1. Rb2Pt3CmS6 (Fmmm): r2SCAN+rVV10 sizes of spin moments (with spin-orbit coupling, Cm) 6.45 μB, net spin moment (with spin-orbit coupling) 5.96 μB per formula unit
2. IrFeBiO6 (P-31c, No. 163): r2SCAN+U sizes of spin moments (with spin-orbit coupling, Fe) 4.01 μB, sizes of spin moments (with spin-orbit coupling, Ir) 0.34 μB, net spin moment (with spin-orbit coupling) 0.76 μB per formula unit